Computed values

At the PBEsol level, a neutral Sb vacancy in In4P3Sb (space group Pmm2) (32-atom cell, from the pure elements) shows a formation enthalpy of 1.75 eV. At the r2SCAN level, the neutral Bi self-interstitial (Biᵢ) in Ca₂BiAs (space group No. 123) (32-atom supercell, referenced to the pure elements) (remark: doubtful) shows a formation enthalpy of 2.24 eV. At the MACE-MPA-0 (machine-learned potential) level, a neutral Ti vacancy (VTi) (site 1 of 2) in Ti₆C₅F (space group No. 12) (36-atom supercell, referenced to the pure elements) shows a formation enthalpy of 6.01 eV. At the r2SCAN+SOC level, a neutral Se vacancy (VSe) (next to 6 Ca) in Ca₄LaSe₅ (space group No. 139) (30-atom supercell, referenced to the pure elements) shows a formation enthalpy of 5.17 eV. According to PET-MAD-S 1.6+D3(BJ) (machine-learned potential), a neutral As vacancy (VAs) (site 1 of 3) in In₃Ga₃N₂As₄ (space group No. 8) (36-atom supercell, referenced to the pure elements) has a formation enthalpy of 2.31 eV. According to PBEsol, neutral antisite Ti on the Cu sublattice (TiCu) in Ti₂Ir₂NiCuAl₂ (space group No. 115) (32-atom supercell, referenced to the pure elements) has a formation enthalpy of -0.25 eV. According to HSE06, a neutral Pb vacancy (next to 5 S and 1 Te) in Pb3S2Te (space group P-1) (24-atom cell, from the pure elements) (remark: doubtful: it includes the strain energy of another functional's geometry) has a formation enthalpy of 2.55 eV. At the PBEsol level, a neutral Hf vacancy (VHf) (site 4 of 4) in Hf₃TiC₂N₂ (space group No. 12) (48-atom supercell, referenced to the pure elements) shows a formation enthalpy of 2.70 eV.